{"formula": "trigonal cesium strontium indium chloride (CsSrInCl₆)", "sg": "P312", "xc": "HSE06", "calculated VBM–CBM gap [eV]": 5.29}
{"formula": "PdSnBi2", "sg": "Cmmm", "xc": "LDA", "remark": "without LO-TO splitting", "maximum zone-center phonon frequency (no LO-TO splitting) [cm-1]": 173}
{"formula": "monoclinic As₂Se₃", "case": "under uniaxial strain of -2% in the [001] direction", "xc": "rVV10", "strain energy [meV atom⁻¹]": 2.280, "σ_uniaxial (tensile > 0) [GPa]": -1.353}
{"formula": "rhombohedral gallium nitride (GaN)", "sg": "R3m", "case": "+0.8% equibiaxial strain in (0001)", "xc": "GFN1-xTB (tight binding)", "strain energy [meV atom⁻¹]": 1.086, "avg. in-plane stress (+ = tension) [GPa]": 1.666}
{"formula": "MoRuNi2", "sg": "I-4m2", "xc": "r2SCAN", "ρ_0λ within the basal plane [10⁻¹⁶ Ω m²]": 10.62, "ρ_0 × λ (∥ c) [10⁻¹⁶ Ω m²]": 7.937}
{"formula": "monoclinic magnesium lead tin selenide (MgPbSn₄Se₆)", "sg": "P2/m", "xc": "SCAN", "remark": "doubtful: it includes the strain energy of another functional's geometry", "E_f [eV per atom]": -0.55}
{"formula": "rhombohedral Zn₂SSe", "sg": "R3m", "xc": "r2SCAN", "calculated VBM–CBM gap [eV]": 2.04}
{"formula": "tetragonal Cr₃MnGa₂ intermetallic", "sg": "P4mm", "xc": "r2SCAN", "remark": "without LO-TO splitting", "maximum zone-center phonon frequency (no LO-TO splitting) [cm-1]": 397}
{"formula": "Cu6GaGe", "sg": "P-6m2", "xc": "HSE06", "atomic volume [A^3/atom]": 12.7}
{"formula": "rhombohedral lutetium bismuth oxide (LuBiO₃)", "sg": "R3̄", "case": "at 8 gigapascals", "xc": "r2SCAN", "atomic volume [A^3/atom]": 13.8}
{"formula": "tetragonal Zr₂PdZn intermetallic", "sg": "P4/mmm", "xc": "rev-vdW-DF2", "atomic volume [A^3/atom]": 18.4}
{"formula": "tetragonal rubidium gold carbide (RbAuC₂)", "sg": "P4/mmm", "case": "under uniaxial strain of -3% in the [001] direction", "xc": "HSE06", "calculated lowest direct bandgap [eV]": 2.811}
{"formula": "triclinic Ag₂PAsO₆", "sg": "P1̄", "xc": "r2SCAN", "remark": "without LO-TO splitting", "maximum zone-center phonon frequency (no LO-TO splitting) [cm-1]": 955}
{"formula": "tetragonal Au₃PtGa₄ intermetallic", "sg": "P4/mmm", "xc": "HISS+SOC", "density of electronic states g(E) within roughly 0.2 eV on either side of the Fermi level [states/eV per atom]": 0.221}
{"formula": "CsLi2N", "sg": "P1", "xc": "PBEsol", "minimum optical phonon frequency ω_min at the Γ point (imaginary modes negative) [cm-1]": 66.40}
{"formula": "tetragonal zirconium platinum aluminum antimonide (Zr₂Pt₂AlSb)", "sg": "I4̄2d", "case": "same cell size and shape as Zr₂Ni₂AlSb", "xc": "PET-OMat-S (machine-learned potential)", "remark": "without LO-TO splitting", "maximum zone-center phonon frequency (no LO-TO splitting) [cm-1]": 365}